r²SCAN run on tetragonal MgZr2 (space group I4/mmm), in the Zr2Cd lattice finished: average nearest-neighbour interatomic distance = 3.094 Å, Mg-site bond length averaged over the 12 nearest neighbours = 3.190 Å